Simulation summary

Crystal	Space group	Case	Method	Remark	Result
aluminum indium telluride (AlInTe2)	I222, orthorhombic	-	r2SCAN	-	ρ 5.279 g/cm3; average nearest-neighbor distance ⟨d_NN⟩ 2.875 Å; unit-cell edge length a 6.937 Å; cell length b 8.419 Å; c lattice constant 8.552 Å; average nearest-neighbor distance around In (CN = 4) 3.164 Å
Hf-Au-Al compound HfAuAl	P-62m, hexagonal	-	SCAN	doubtful: it includes the strain energy of another functional's geometry	ΔE relative to F-43m -35.76 meV atom⁻¹
Pd-Ni-Sn compound PdNi2Sn4	R-3m, rhombohedral	under 16 GPa	HSE06	-	theoretical energy band gap 0.0 eV
SrTiF6	Fm-3m	-	TASK	-	theoretical E_g (direct) 6.022 eV